First-principles data

* clean (111) surface of platinum, surface Pt atom (bonded to 9 Pt, and to O of the adsorbate; level with the adsorbate-free surface's top heavy atom; one of 3 alike) beside intact adsorbed O2, coverage 0.94 per nm²: RPBE ΔSCF on r2SCAN+rVV10 geometries Pt 4f7/2 binding energy (referenced to the Fermi level, calibrated to one measured line) 71.12 eV, platinum 4f7/2 core-electron binding energy shift (ΔCEBE) from the same level in the substrate 0.06 eV
* OH on As's site in free-standing monolayer arsenene (buckled honeycomb): HSE06 (remark: such values missed their lab check) (+1/0) donor level above the valence band -0.19 eV, (+1/0) donor level below the conduction band 2.46 eV, (+1/0) charge transition level relative to the vacuum level -6.04 eV, (0/-1) acceptor level above the valence band 1.87 eV, (0/-1) acceptor level below the conduction band 0.41 eV, (0/-1) charge transition level relative to the vacuum level -3.99 eV
* reaction RhCl(CO)* → RhCl* + CO* on Al/Rh-terminated RhAl(110) precovered with 4.0 Cl per nm², 1.01 nm² cell: r2SCAN+rVV10//rev-vdW-DF2 (remark: the same calculation in rev-vdW-DF2 missed its lab check on clean surfaces' barriers; the layer rearranges into a higher form than its reference, and a lower one may exist; the barrier may be too high, as the path starts above the reactants' lowest state) reaction barrier measured from the adsorbed reactant 1.00 eV
* elementary step *SiHCl₃ → *SiHCl₂ + *Cl on Si-terminated C54-TiSi₂(111) in the presence of 3.7 preadsorbed N(CH₃)₂ per nm², 1.36 nm² cell: RPBE//rev-vdW-DF2 (remark: the barrier may be too high, as the path starts above the reactants' lowest state; the surface itself rearranges; only an estimate, as no saddle converged) apparent activation energy relative to the gas-phase reactant 2.67 eV
* α-Al2O3 (R-3c), F on O's site next to Mg on Al's site, charge +1, spin 1/2, about C1 symmetry, nucleus: Al with 6 O at 1.83 to 1.98 Å, 1.88 Å from the atom with the most spin: DD-PBE0 on HSE06 geometries (remark: HSE06, which gave the structure, may spread the hole too far) ²⁷Al C_Q -2.35 MHz, Voronoi spin population of the atom -0.009 electrons
* am-SiO₂ with a surface OH concentration of 4.1 per nm², surface O atom (bonded to Si, and to Sn of the adsorbate; 0.3 Å below the adsorbate-free surface's top heavy atom; one of 2 alike) beside the adsorbed product of the step O-H* + O-SnBr3* → (O)2SnBr2* + HBr (earlier: SnBr4 binds at O-H and loses Br as HBr), coverage 0.69 per nm²: HSE06 ΔSCF on r2SCAN+rVV10 geometries (remark: its lab check passed, but had no case like this; one small patch, and a learned potential made the glass; the surface is metastable, as it has a lower form; the product may have lower forms) O 1s binding energy (referenced to the vacuum level of the adsorbate-free surface, calibrated to one measured line) 537.66 eV, oxygen 1s core-electron binding energy shift (ΔCEBE) from the same level in the substrate -0.51 eV
* an N dangling bond (backed by three Ga) with added F near the interface of Al2SiO5 on GaN(0001), 1.2 Å into the GaN from interface 2, the N face, (000-1), of GaN against Al2SiO5: HISS (remark: one site in one model; a metastable level in HSE06; a lower structure may be missing; the passivant doesn't stay bonded at the defect; the defect moves or rebonds away from this site; the carrier is trapped on other atoms nearby; its depth differs with its charge; the same calculation in HSE06 missed its lab check) thermodynamic charge transition level ε(+1/-1) referenced to the GaN valence band maximum 1.10 eV
* amorphous ternary oxide containing indium and zinc in a mole ratio of 1 to 1, O atom (neighbours In at 2.05 Å (which has 5 O), Zn at 2.16 Å (5 O), In at 2.18 Å (6 O), In at 2.22 Å (6 O)), defect-free, quenched sample 6, 1 eV broadening, energy scale calibrated to ZnO's measured peak: r2SCAN with half a core hole (remark: not checked against measurements; a learned potential made the glass) cross section at the 1st of 4 maxima in the O K-edge NEXAFS spectrum 1.04 Mb, O K-edge absorption cross section at the 2nd of 4 peaks 0.97 Mb, O K-edge XAS peak height (absolute cross section, 3rd of 4 peaks) 0.73 Mb, σ_peak (O K-edge, peak 4 of 4) 0.45 Mb
* AlN, defect pair of substitutional Si on the Al site and the N vacancy (Si_{Al}–V_{N}), charge +1, spin 1/2, about Cs symmetry, nucleus: N with 4 Al at 1.88 to 1.90 Å, 4.88 Å from the atom with the most spin, mean of 2 alike: HSE06 atomic p spin population ρ_p (PAW sphere) 0.024 electrons
* rhombohedral Sb₂Te₃, Pt at an interstitial site (Ptᵢ): r2SCAN+rVV10 QTAIM charge of the Pt atom with the defect in the 0 charge state -0.56 e
* aqueous TiF3-NHTi(OH)3, before any attack on the bond shown by the dash: B3LYP-D4/C-PCM Ti–N(leaving group) distance 1.831 angstrom
* an extra H atom in amorphous Ta50C25N25, mean over cells, without zero-point energy: RPBE on rescaled r2SCAN geometries (remark: not checked against measurements; the chain of hops may not join up in DFT; a cell of the glass isn't fully settled; the settled glass's own saddles weren't calculated, which makes the barrier unsure; for H in metallic glasses such barriers are mostly above the measured ones; a learned potential made the glass) permeation activation energy (per atom, referenced to gas-phase H₂) 1.12 eV, diffusion activation energy E_D 1.41 eV
* zinc-blende ZnSe (F-43m), Li on Zn's site next to interstitial H, charge 0, C3v symmetry: r2SCAN (remark: the cell may be too small) defect bond length d_H-Se from a single-k-point calculation in the 64-site supercell 1.472 angstrom, defect bond length d_Li-H from a single-k-point calculation in the 64-site supercell 2.299 angstrom, total magnetic moment (spin contribution) 0 μ_B
* Mo₃Si (Pm3̄n), interstitial He diffusion: RPBE on rescaled r2SCAN geometries (remark: not checked against measurements) E_m (3D diffusion, without ZPE) 0.25 eV, 3D diffusion barrier with r2SCAN zero-point correction 0.23 eV
* (CH₃)₃CNH₂/Rh(111) precovered with hfac at a density of 1.3 nm⁻², 1.57 nm² cell, hfac: hexafluoroacetylacetonate: rev-vdW-DF2 (remark: this method missed its lab check on clean surfaces; the clean surface's cell may differ in width) ΔΔE_ads vs. clean surface (positive = weaker binding) -0.42 eV
* InP, defect pair of substitutional Mg on the In site and substitutional Si on the In site (Mg_{In}–Si_{In}), charge 0, Cs symmetry, local vibrational mode: the highest of 12 found about its light atoms, mainly a stretch of P-Si: HSE06 at r2SCAN's lattice (remark: further local modes may be missing) harmonic frequency calculated in the 64-atom host supercell with one k-point 435 cm^-1